{"compound": "dried a-SiO₂ substrate with strained Si exposed at the surface and free OH at 1.4 groups/nm²", "system": "reaction HfCl4 → HfCl3* + Cl* at a full inhibitor layer of aniline (bound by aniline → C6H6N* + H*; 1.4 per nm²), less one molecule per cell,, 1.45 nm² cell", "method": "r2SCAN+rVV10", "remark": "one patch of a glass that a learned potential made; the slab has a lower form", "reacting Hf-O distance at the transition state [angstrom]": 2.06, "reacting Cl-Si distance at the transition state [angstrom]": 3.07, "reacting Hf-Cl distance at the transition state [angstrom]": 2.48, "reacting O-Si distance at the transition state [angstrom]": 3.19}
{"compound": "amorphous InGaZnO₄", "system": "In atom (bonded to 6 O; 2.60 Å from the defect) at an O vacancy holding two H (charge +2; as one H on metal and a hydroxyl; the missing O was bonded to 2 Ga and 1 Zn; nearest metals Ga at 1.8 Å, Ga at 1.9 Å, Zn at 2.5 Å, Zn at 3.9 Å and Ga at 3.9 Å)", "method": "LAK on r2SCAN geometries", "remark": "such values missed their lab check, which had only other elements; a learned potential made the glass", "QCC C_Q for In-115 [MHz]": -177}